Zn₃Pd₂Sc (P6/mmm) by DFT-HSE06 => bulk elastic modulus 115 GPa
Si₅GeSn₄ (I-4m2) by DFT-PBEsol => bulk elastic modulus 64 GPa
CaSr₇As₄ (C2/m) by PET-OMat-S (machine-learned potential) => bulk elastic modulus 27 GPa
InAuZr₄N₂ (P-6m2) by MACE-MPA-0 (machine-learned potential) => bulk elastic modulus 148 GPa
Hg₄MgSTe₄ (I-4m2) by N12 => bulk elastic modulus 39 GPa
Ag2SnSSe2 (Cmc21) by DFT-PBEsol => bulk elastic modulus 52 GPa
AlHgSbTe (R3m) by PET-OMAD-S+D3(BJ) (machine-learned potential) => bulk elastic modulus 50 GPa
Fe2Pd7 (Fmmm) by MACE-MPA-0 (machine-learned potential) => bulk elastic modulus 163 GPa
CaGaAsO (P63mc) by SevenNet-0 (machine-learned potential) => bulk elastic modulus 47 GPa
NbTe₂Br₂ (P-1) by rev-vdW-DF2 => bulk elastic modulus 26 GPa
Al₆CuLa (P4/mmm) by DFT-PBEsol => bulk elastic modulus 82 GPa
RhRu (P-6m2) by DFT-r2SCAN => bulk elastic modulus 313 GPa
GaInLi₂Te₄ (I-4) by DFT-PBEsol => bulk elastic modulus 28 GPa
SnY₃Mg₂ (P-3m1) by DFT-PBEsol => bulk elastic modulus 54 GPa
AlPt (Pm-3m), on the lattice of ScPt by DFT (LDA) => bulk elastic modulus 77 GPa
InCd₂Co₄Mn (Pmmm) by DFT-PBEsol => bulk elastic modulus 142 GPa
InKSe₂ (P-3m1) by rev-vdW-DF2 => bulk elastic modulus 37 GPa
NiPd3Si8 (Pm-3m) by DFT-PBEsol => bulk elastic modulus 146 GPa
Cs2AgTaSe4 (Fddd) by DFT-PBEsol => bulk elastic modulus 16 GPa
Pb₄MgTe₃SSe (Cm) by PET-OMAD-S (machine-learned potential) => bulk elastic modulus 44 GPa
Co₃TaTi₄ (P4/mmm) by DFT-PBEsol => bulk elastic modulus 185 GPa
CaBaSe₂ (R-3m) by PET-OMAD-S (machine-learned potential) => bulk elastic modulus 43 GPa
Fe₃Sr₂O₅ (Cmmm) by PET-OMat-S (machine-learned potential) => bulk elastic modulus 89 GPa
SnGe7Si4 (P1) by PET-MAD-S 1.6 (machine-learned potential) => bulk elastic modulus 69 GPa